DFT results

r²SCAN predicts that Zn2Cu3 (Fdd2) has an average Bader volume of Cu of 12.4 Å³ and an average Bader volume of Zn of 12.1 Å³.
r2SCAN+U predicts that PuUSr2O6 (P2_1/c) has an average Bader volume of Sr of 17.2 Å³, an average Bader volume of U of 15.4 Å³, an average Bader volume of Pu of 18.2 Å³ and an average Bader volume of O of 15.3 Å³.
r2SCAN+U+rVV10 predicts that MoAgK2Br6 (R-3m) has an average Bader volume of K of 24.8 Å³, an average Bader volume of Ag of 18.6 Å³, an average Bader volume of Mo of 15.0 Å³ and an average Bader volume of Br of 37.6 Å³.
r²SCAN gives potassium nitrite (Cm) an average Bader volume of K of 20.7 Å³, an average Bader volume of N of 13.6 Å³ and an average Bader volume of O of 18.0 Å³.
r²SCAN predicts that Mg3Pt12Zn (P4/mmm) has an average Bader volume of Mg of 4.9 Å³, an average Bader volume of Pt of 18.1 Å³ and an average Bader volume of Zn of 9.8 Å³.
r²SCAN gives CoV12 (R-3m) an average Bader volume of V of 13.2 Å³ and an average Bader volume of Co of 16.1 Å³.
r²SCAN predicts that ZnIr4Ca2P3 (P-4m2) has an average Bader volume of Ca of 12.2 Å³, an average Bader volume of Ir of 20.4 Å³, an average Bader volume of Zn of 11.7 Å³ and an average Bader volume of P of 15.1 Å³.
r²SCAN predicts that Pt9Pd4Mg11 (Cmmm) has an average Bader volume of Mg of 5.2 Å³, an average Bader volume of Pd of 21.1 Å³ and an average Bader volume of Pt of 25.9 Å³.
r2SCAN+U predicts that MoSn2NaF8 (P-1) has an average Bader volume of Na of 8.8 Å³, an average Bader volume of Sn of 24.6 Å³, an average Bader volume of Mo of 13.2 Å³ and an average Bader volume of F of 15.8 Å³.
r²SCAN predicts that In6AsO12 (R-3) has an average Bader volume of In of 11.7 Å³, an average Bader volume of As of 6.0 Å³ and an average Bader volume of O of 12.6 Å³.
r²SCAN gives Zr3HfBN3 (Pm-3m) an average Bader volume of Hf of 11.7 Å³, an average Bader volume of Zr of 11.7 Å³, an average Bader volume of B of 14.4 Å³ and an average Bader volume of N of 12.9 Å³.
r²SCAN predicts that BaNbP2O8 (C2/m) has an average Bader volume of Ba of 25.4 Å³, an average Bader volume of Nb of 10.5 Å³, an average Bader volume of P of 2.8 Å³ and an average Bader volume of O of 16.3 Å³.
r²SCAN predicts that Zr2NiN (Cmcm) has an average Bader volume of Zr of 13.4 Å³, an average Bader volume of Ni of 17.3 Å³ and an average Bader volume of N of 13.4 Å³.
r²SCAN gives ordered Hf0.5Ti0.5Ru (P4/mmm) an average Bader volume of Hf of 12.5 Å³, an average Bader volume of Ti of 9.4 Å³ and an average Bader volume of Ru of 20.3 Å³.
r2SCAN+rVV10 gives Cs4ZnSb2 (R-3m) an average Bader volume of Cs of 45.4 Å³, an average Bader volume of Zn of 28.1 Å³ and an average Bader volume of Sb of 64.7 Å³.
r²SCAN gives YCoRhGe2 (I-4m2) an average Bader volume of Y of 15.4 Å³, an average Bader volume of Co of 13.9 Å³, an average Bader volume of Rh of 19.2 Å³ and an average Bader volume of Ge of 17.8 Å³.
r²SCAN predicts that GdYO4H2 (Pm) has an average Bader volume of Gd of 14.5 Å³, an average Bader volume of Y of 12.5 Å³, an average Bader volume of O of 14.6 Å³ and an average Bader volume of H of 2.6 Å³.
r²SCAN predicts that Zn2Ir (I4/mmm) has an average Bader volume of Ir of 18.8 Å³ and an average Bader volume of Zn of 11.0 Å³.
r²SCAN gives IrBiS (Pca2_1) an average Bader volume of Bi of 21.7 Å³, an average Bader volume of Ir of 19.3 Å³ and an average Bader volume of S of 18.3 Å³.
r2SCAN+rVV10 predicts that C6H12F6O8S4Sr (C2/c) has an average Bader volume of Sr of 16.7 Å³, an average Bader volume of H of 6.0 Å³, an average Bader volume of C of 8.5 Å³, an average Bader volume of O of 16.4 Å³, an average Bader volume of S of 10.6 Å³ and an average Bader volume of F of 15.0 Å³.
r²SCAN predicts that rock-salt chromium nitride has an average Bader volume of Cr of 7.6 Å³ and an average Bader volume of N of 10.2 Å³.
r2SCAN+rVV10 predicts that TlAuCl4 (C2/c) has an average Bader volume of Tl of 30.2 Å³, an average Bader volume of Au of 21.0 Å³ and an average Bader volume of Cl of 27.8 Å³.
r²SCAN predicts that Pd5Mg (Cmmm) has an average Bader volume of Mg of 5.3 Å³ and an average Bader volume of Pd of 17.0 Å³.
r2SCAN+U gives huntite-type cerium scandium borate an average Bader volume of Ce of 18.0 Å³, an average Bader volume of Sc of 8.4 Å³, an average Bader volume of B of 1.5 Å³ and an average Bader volume of O of 14.4 Å³.
r²SCAN predicts that Rh2CuGe (P4/mmm) has an average Bader volume of Rh of 15.2 Å³, an average Bader volume of Cu of 10.2 Å³ and an average Bader volume of Ge of 12.0 Å³.
r²SCAN gives Ga2In2Pd7 (P-1) an average Bader volume of Pd of 17.3 Å³, an average Bader volume of In of 16.1 Å³ and an average Bader volume of Ga of 11.9 Å³.
r²SCAN gives Ag2Ba4O (P2_1/m) an average Bader volume of Ba of 37.7 Å³, an average Bader volume of Ag of 54.7 Å³ and an average Bader volume of O of 18.5 Å³.
r²SCAN predicts that Cu3Sb2 (Ibam) has an average Bader volume of Cu of 13.7 Å³ and an average Bader volume of Sb of 24.2 Å³.
r2SCAN+U predicts that RuCrCoO6 (P4_2nm) has an average Bader volume of Co of 7.1 Å³, an average Bader volume of Cr of 6.9 Å³, an average Bader volume of Ru of 9.7 Å³ and an average Bader volume of O of 10.4 Å³.
r²SCAN gives PtIrSb4 (P2_1/c) an average Bader volume of Ir of 22.2 Å³, an average Bader volume of Pt of 23.0 Å³ and an average Bader volume of Sb of 22.6 Å³.
r2SCAN+rVV10 predicts that Sn4SbSe3 (I4/mmm) has an average Bader volume of Sn of 24.0 Å³, an average Bader volume of Sb of 31.9 Å³ and an average Bader volume of Se of 29.9 Å³.
r²SCAN gives GaNiIr2 (P4/mmm) an average Bader volume of Ir of 16.8 Å³, an average Bader volume of Ni of 9.5 Å³ and an average Bader volume of Ga of 9.3 Å³.